Computed values

1. Al:Hf0.5Zr0.5O2, tetragonal P42/nmc, 6.25% cation-site substitution with 1.56% compensating and 1.56% additional uncompensated O-site vacancies, fully relaxed, single Hf15Zr15Al2O62 SQS: PBEsol (remark: not checked against measurements; the cell is held, and may deform if free; the atoms moved further after the cell was relaxed, which leaves some stress) mean optical permittivity 5.48
2. monoclinic (P21/c) Hf0.5Zr0.5O2 with Ni on 6.25% of the cation sites and compensating vacancies on 3.12% of the O sites, stress-free, one quasi-random Hf15Zr15Ni2O62 cell: r2SCAN (remark: not checked against measurements) mean optical permittivity 4.65
3. monoclinic (P21/c) Hf0.5Zr0.5O2 with In on 12.5% of the cation sites and Nb on 12.5% of the cation sites, stress-free, one quasi-random Hf12Zr12In4Nb4O64 cell: HSE06 (remark: not checked against measurements) mean optical permittivity 4.51
4. Y-doped monoclinic HfO2 (P21/c) with Y on 6.25% of cation sites and charge-compensating vacancies on 1.56% of O sites, fully relaxed, single Hf30Y2O63 SQS: r2SCAN (remark: not checked against measurements) mean optical permittivity 4.49
5. tetragonal (P42/nmc) ZrO2 with Sc on 6.25% of the cation sites and F on 3.12% of the anion sites, stress-free, one quasi-random Zr30Sc2O62F2 cell: r²SCAN+rVV10 (remark: not checked against measurements) mean optical permittivity 5.00
6. monoclinic Hf0.5Zr0.5O2, space group P21/c, with Gd on 12.5% and Ta on 12.5% of cation sites, fully relaxed, single Hf12Zr12Gd4Ta4O64 SQS: r²SCAN+rVV10 (remark: not checked against measurements) mean optical permittivity 4.80
7. tetragonal P42/nmc HfO2 with Ca substituting 6.25% of the cation sites and charge-compensating vacancies on 3.12% of the O sites, coherent with the (111) plane of the polar phase at -2% biaxial strain, in its own most stable orientation, one SQS supercell (Hf30Ca2O62): LDA (remark: not checked against measurements; the tetragonal cell is distorted, and is tetragonal only on average) mean optical permittivity 5.02
8. tetragonal (P42/nmc) HfO2 with Si on 6.25% of the cation sites, clamped to the polar phase's (001) plane at +2% biaxial strain, in its own lowest orientation, one quasi-random Hf30Si2O64 cell: r2SCAN (remark: not checked against measurements; the tetragonal cell is distorted, and is tetragonal only on average) mean optical permittivity 4.50
9. Ti-doped t-ZrO2 (P42/nmc, 3.12% Ti on cation sites), fully relaxed, single Zr31TiO64 SQS: r2SCAN (remark: not checked against measurements) mean optical permittivity 5.11
10. t-HfO2 (P42/nmc), in-plane lattice fixed to the polar phase's (001) plane at -1% biaxial strain, most stable orientation of this phase: LDA (remark: not checked against measurements) mean optical permittivity 5.22
11. monoclinic (P21/c) ZrO2 with Ag on 6.25% of the cation sites and compensating vacancies on 4.69% of the O sites, stress-free, one quasi-random Zr30Ag2O61 cell: PBEsol (remark: not checked against measurements) mean optical permittivity 5.30
12. tetragonal (P42/nmc) ZrO2 with Y on 6.25% of the cation sites, Ga on 6.25% of the cation sites and compensating vacancies on 3.12% of the O sites, stress-free, one quasi-random Zr28Y2Ga2O62 cell: HSE06 (remark: not checked against measurements) mean optical permittivity 4.60